{"compound": "Y3Cu8Ga", "space_group": "Cm", "system": "Pd substituting for Cu (site 2 of 4), 1 in 24", "method": "r²SCAN", "DOS within ~0.4 eV of EF [states/eV per atom]": 0.508}
{"compound": "Pd4GeSi3", "space_group": "Pm", "method": "HSE", "DOS within ~0.4 eV of EF [states/eV per atom]": 0.226}
{"compound": "MgY3Zn4", "space_group": "R-3m", "system": "neutral Y_Mg center, 32-site supercell", "method": "BEEF-vdW", "DOS within ~0.4 eV of EF [states/eV per atom]": 0.723}
{"compound": "V2MoSi", "space_group": "P42/mmc", "system": "neutral Si-on-V antisite, 32-atom cell", "method": "r2SCAN+D3(BJ)-ATM", "remark": "doubtful: the average over energy may be far from the value at the Fermi level itself, and can even change the other way", "DOS within ~0.4 eV of EF [states/eV per atom]": 0.604}